Sn₃N₂ (space group P3̄m1) | r²SCAN+rVV10 | computed bandgap energy 0.00 eV